Simulation summary

When Rb4AlIn5 (I4mm, No. 107) is calculated with MACE-MPA-0 (machine-learned potential), the E_f is -0.09 eV atom⁻¹.